DFT results

At the transition-state theory on ωB97M-V//PBE0-D3(BJ) level, the gas-phase reaction GeMe4 + H2O → GeMe3(OH) + CH4 (remark: not checked against measurements; the barrier from the reactants' complex may be much higher) shows a log10 of the rate per molecule in s⁻¹ under 100 Pa of the co-reactant (200 °C) of -19.5, a log10 of the rate per molecule in s⁻¹ under 100 Pa of the co-reactant (300 °C) of -15.5 and a log10 of the rate per molecule in s⁻¹ under 100 Pa of the co-reactant (400 °C) of -12.7.